First-principles data

CaBiO(PO4) (space group P-1) / DFT (r2SCAN) / elastic tensor component C11 94.6 GPa / elastic tensor component C12 34.4 GPa / elastic tensor component C13 25.9 GPa / elastic tensor component C22 114 GPa / elastic tensor component C23 31.0 GPa / elastic tensor component C33 140 GPa
tetragonal La2Pd5Si2 (space group No. 123) / DFT (r2SCAN) / elastic tensor component C11 156 GPa / elastic tensor component C12 94.3 GPa / elastic tensor component C13 103 GPa / elastic tensor component C33 171 GPa / elastic tensor component C44 56.1 GPa / elastic tensor component C66 42.0 GPa
monoclinic C12H22Au2Cl6F4P2 (space group No. 12) / r2SCAN+rVV10 / elastic tensor component C46 -1.8 GPa
orthorhombic Mg2Ir3Si (space group No. 65) / DFT (r2SCAN) / elastic tensor component C44 129 GPa / elastic tensor component C55 109 GPa / elastic tensor component C66 93.1 GPa
tetragonal SrPdSi3 (space group No. 107) / DFT (r2SCAN) / elastic tensor component C11 140 GPa / elastic tensor component C12 65.2 GPa / elastic tensor component C13 69.4 GPa / elastic tensor component C33 153 GPa / elastic tensor component C44 60.0 GPa / elastic tensor component C66 43.1 GPa
monoclinic La6Bi2TeSe3 (space group No. 12) / r2SCAN+rVV10 / elastic tensor component C44 69.5 GPa / elastic tensor component C55 27.8 GPa / elastic tensor component C66 23.1 GPa / elastic tensor component C15 21.1 GPa / elastic tensor component C25 -12.1 GPa / elastic tensor component C35 -9.8 GPa
orthorhombic Ba4AsPO (space group No. 63) / r2SCAN+rVV10 / elastic tensor component C44 18.0 GPa / elastic tensor component C55 36.1 GPa / elastic tensor component C66 18.8 GPa
triclinic ordered Ge0.4375Si0.5625 (space group No. 1) / DFT (r2SCAN) / elastic tensor component C24 0.0 GPa / elastic tensor component C25 0.1 GPa / elastic tensor component C26 0.0 GPa / elastic tensor component C34 0.0 GPa / elastic tensor component C35 0.1 GPa / elastic tensor component C36 0.0 GPa
C6H7N3OS (space group P-1) / r2SCAN+rVV10 / elastic tensor component C24 6.2 GPa / elastic tensor component C25 -0.9 GPa / elastic tensor component C26 19.4 GPa / elastic tensor component C34 5.6 GPa / elastic tensor component C35 -5.4 GPa / elastic tensor component C36 -0.6 GPa
monoclinic Ba6PdP2 (space group No. 12) / r2SCAN+rVV10 / elastic tensor component C11 18.0 GPa / elastic tensor component C12 9.6 GPa / elastic tensor component C13 12.5 GPa / elastic tensor component C22 32.9 GPa / elastic tensor component C23 7.5 GPa / elastic tensor component C33 20.4 GPa
triclinic C4H9Br2NO2Pb2 (space group No. 2) / r2SCAN+rVV10 / elastic tensor component C44 9.9 GPa / elastic tensor component C55 5.4 GPa / elastic tensor component C66 5.7 GPa / elastic tensor component C14 -0.9 GPa / elastic tensor component C15 -4.8 GPa / elastic tensor component C16 1.7 GPa
rhombohedral LaCuAl4Ge2 (space group No. 166) / DFT (r2SCAN) / elastic tensor component C11 171 GPa / elastic tensor component C12 44.5 GPa / elastic tensor component C13 44.8 GPa / elastic tensor component C33 166 GPa / elastic tensor component C44 56.4 GPa / elastic tensor component C14 14.2 GPa
rhombohedral Sc4PdZn2In (space group No. 166) / DFT (r2SCAN) / elastic tensor component C11 152 GPa / elastic tensor component C12 64.6 GPa / elastic tensor component C13 45.0 GPa / elastic tensor component C33 172 GPa / elastic tensor component C44 38.2 GPa / elastic tensor component C14 -16.4 GPa
monoclinic Si(NH3)2F4 (space group No. 14) / r2SCAN+rVV10 / elastic tensor component C11 51.7 GPa / elastic tensor component C12 27.1 GPa / elastic tensor component C13 7.0 GPa / elastic tensor component C22 59.0 GPa / elastic tensor component C23 21.5 GPa / elastic tensor component C33 14.2 GPa
monoclinic AgCr3O8 (space group No. 12) / r2SCAN+U / elastic tensor component C11 91.8 GPa / elastic tensor component C12 49.7 GPa / elastic tensor component C13 27.6 GPa / elastic tensor component C22 179 GPa / elastic tensor component C23 47.8 GPa / elastic tensor component C33 60.7 GPa
orthorhombic YCo2B6 (space group No. 71) / DFT (r2SCAN) / elastic tensor component C44 177 GPa / elastic tensor component C55 138 GPa / elastic tensor component C66 169 GPa
triclinic C16H14CdN6S4 (space group No. 2) / r2SCAN+rVV10 / elastic tensor component C11 28.0 GPa / elastic tensor component C12 13.8 GPa / elastic tensor component C13 13.7 GPa / elastic tensor component C22 27.7 GPa / elastic tensor component C23 14.0 GPa / elastic tensor component C33 18.7 GPa
orthorhombic TaNbC (space group No. 62) / DFT (r2SCAN) / elastic tensor component C44 98.4 GPa / elastic tensor component C55 157 GPa / elastic tensor component C66 135 GPa
La4SnSeS2 (space group P2/m) / r2SCAN+rVV10 / elastic tensor component C46 23.3 GPa
Y2Ni4CuGa3 (space group P-4m2) / DFT (r2SCAN) / elastic tensor component C11 146 GPa / elastic tensor component C12 103 GPa / elastic tensor component C13 112 GPa / elastic tensor component C33 164 GPa / elastic tensor component C44 56.2 GPa / elastic tensor component C66 43.2 GPa
Ba2Ir2ZnSn3 (space group Cm) / DFT (r2SCAN) / elastic tensor component C11 72.3 GPa / elastic tensor component C12 34.1 GPa / elastic tensor component C13 41.1 GPa / elastic tensor component C22 129 GPa / elastic tensor component C23 65.4 GPa / elastic tensor component C33 96.5 GPa
rhombohedral Mn3GeO6 (space group No. 146) / r2SCAN+U / elastic tensor component C15 -7.1 GPa
orthorhombic BaMn2N3 (space group No. 63) / DFT (r2SCAN) / elastic tensor component C44 5.2 GPa / elastic tensor component C55 7.9 GPa / elastic tensor component C66 20.1 GPa
monoclinic Ca8InGa2 (space group No. 12) / DFT (r2SCAN) / elastic tensor component C44 25.6 GPa / elastic tensor component C55 9.8 GPa / elastic tensor component C66 23.2 GPa / elastic tensor component C15 -4.6 GPa / elastic tensor component C25 -0.1 GPa / elastic tensor component C35 -0.3 GPa
orthorhombic Rb2Pd3US6 (space group No. 69) / DFT (r2SCAN) / elastic tensor component C44 14.1 GPa / elastic tensor component C55 5.8 GPa / elastic tensor component C66 11.4 GPa
Mg2CrPt9 (space group P4/mmm) / DFT (r2SCAN) / elastic tensor component C11 302 GPa / elastic tensor component C12 166 GPa / elastic tensor component C13 171 GPa / elastic tensor component C33 299 GPa / elastic tensor component C44 114 GPa / elastic tensor component C66 105 GPa
trigonal nickel gallium sulfide (space group No. 164) / r2SCAN+rVV10 / elastic tensor component C11 135 GPa / elastic tensor component C12 39.9 GPa / elastic tensor component C13 14.6 GPa / elastic tensor component C33 54.8 GPa / elastic tensor component C44 13.7 GPa / elastic tensor component C14 -0.1 GPa
Mn4B2S6O25 (space group P-3) / r2SCAN+U / elastic tensor component C11 99.6 GPa / elastic tensor component C12 20.1 GPa / elastic tensor component C13 41.8 GPa / elastic tensor component C33 96.9 GPa / elastic tensor component C44 31.6 GPa / elastic tensor component C14 0.8 GPa
triclinic C4H6FKN2O6S (space group No. 2) / r2SCAN+rVV10 / elastic tensor component C44 8.0 GPa / elastic tensor component C55 6.2 GPa / elastic tensor component C66 13.1 GPa / elastic tensor component C14 5.6 GPa / elastic tensor component C15 1.6 GPa / elastic tensor component C16 0.4 GPa
triclinic RbAu(SO4)2 (space group No. 2) / DFT (r2SCAN) / elastic tensor component C45 -2.7 GPa / elastic tensor component C46 -3.1 GPa / elastic tensor component C56 1.2 GPa
triclinic C6H9Br2IN2 (space group No. 2) / r2SCAN+rVV10 / elastic tensor component C44 5.2 GPa / elastic tensor component C55 5.1 GPa / elastic tensor component C66 6.1 GPa / elastic tensor component C14 0.0 GPa / elastic tensor component C15 -2.7 GPa / elastic tensor component C16 -3.7 GPa
monoclinic La4PtTe2S (space group No. 10) / r2SCAN+rVV10 / elastic tensor component C44 39.6 GPa / elastic tensor component C55 39.2 GPa / elastic tensor component C66 23.5 GPa / elastic tensor component C15 -10.8 GPa / elastic tensor component C25 17.4 GPa / elastic tensor component C35 2.4 GPa